DFT results

crystal	system	functional	remark	molecular adsorption energy (negative if bound) [eV]
amorphous Al2O3 with 7.2 OH per nm², carrying the product of O-H* + RuCp2 → O-Ru(C5H5)* + CpH	H2 adsorbed, 1.11 nm² cell	r2SCAN+rVV10	not checked against measurements; a bond of the adsorbed molecule is much longer than in the gas; one patch of a glass that a learned potential made; the slab has a lower form	-0.22
hydroxylated monoclinic ZrO2(-111), with 4.5 bridging OH per nm², carrying the product of Mo(PhEt)2 → Mo(PhEt)* + PhEt	H2 adsorbed, 1.33 nm² cell	rev-vdW-DF2//r2SCAN+rVV10	not checked against measurements; the precursor's own reaction is doubtful	-0.21
clean Ru(0001)	tris(acetylacetonato)rhodium adsorbed on a full inhibitor layer of (dimethylamino)trimethylsilane (bound by SiMe3(NMe2) → SiC5H14N* + ½ H2; 1.9 per nm²), less one molecule per cell,, A = 1.57 nm² per cell	r2SCAN+rVV10	not checked against measurements	-2.10
amorphous HfO2 surface with an OH density of 6.7 nm⁻²	Ge2H6 adsorbed, A = 1.19 nm² per cell	rev-vdW-DF2//r2SCAN+rVV10	not checked against measurements; one patch of a glass that a learned potential made	-0.50
clean (100)-oriented TiN surface	RuO4 adsorbed on a full inhibitor layer of methanethiol (bound by MeSH → CH3S* + ½ H2; 6.2 per nm²), A = 1.78 nm² per cell	optB88-vdW//r2SCAN+rVV10	not checked against measurements	-1.79
methyl-functionalized amorphous SiO2 (model of SiOCH) with 2.8 Si-CH3/nm² and 1.4 OH/nm²	Co(CO)3(NO) adsorbed on a full inhibitor layer of (dimethylamino)trimethylsilane (bound by SiMe3(NMe2) + H* → SiC3H9* + C2H7N; 0.7 per nm²), A = 1.45 nm² per cell	optB88-vdW//r2SCAN+rVV10	not checked against measurements; one patch of a glass that a learned potential made; the slab may have a lower form	-0.73
clean W(110)	bis(tert-butylimido)bis(dimethylamido)molybdenum adsorbed on a full inhibitor layer of aniline (bound by aniline → C6H6N* + ½ H2; 2.7 per nm²), A = 1.48 nm² per cell	rev-vdW-DF2//r2SCAN+rVV10	not checked against measurements	-0.91
amorphous MoO3 with 4.1 OH per nm² (a model of molybdenum's native oxide)	H2O adsorbed on a full inhibitor layer of 3-hexyne (bound by hexyne + H* → C6H11*; 2.7 per nm²), 1.46 nm² cell	rev-vdW-DF2//r2SCAN+rVV10	r2SCAN+rVV10 missed its lab check on layers' densities and losses; one patch of a glass that a learned potential made	-0.81
amorphous WO3, OH coverage 4.1 nm⁻² (native WOx model)	dicarbonyl(methylcyclopentadienyl)(nitrosyl)molybdenum adsorbed, A = 1.46 nm² per cell	r2SCAN+rVV10	not checked against measurements; one patch of a glass that a learned potential made	-0.87
disordered RuO2 on Ru(0001) with an OH density of 3.8 nm⁻² (ruthenium native-oxide model)	tetrakis(dimethylamido)hafnium adsorbed on a full inhibitor layer of acetylacetone (enol) (bound by Hacac + OH* → C5H7O2* + H2O; 2.5 per nm²), A = 1.57 nm² per cell	optB88-vdW//r2SCAN+rVV10	not checked against measurements; its electronic state is in doubt; one patch of a glass that a learned potential made	-1.72
clean Cu(110)	MoCl5 adsorbed on a full inhibitor layer of (dimethylamino)trimethylsilane (bound by SiMe3(NMe2) → SiC5H14N* + ½ H2; 1.9 per nm²), A = 1.08 nm² per cell	r2SCAN+rVV10	not checked against measurements; the inhibitors move aside, over an unknown barrier	-3.89
a-Si3N4 slab terminated by NH2 (4.3 nm⁻²) and NH (4.3 nm⁻²)	tetrakis(dimethylamido)hafnium adsorbed on a full inhibitor layer of pinacolborane (bound by HBpin + H* → BC6H12O2* + H2; 1.7 per nm²), A = 1.16 nm² per cell	ωB97M-V//r2SCAN+rVV10	not checked against measurements; one patch of a glass that a learned potential made; the slab has a lower form	-0.99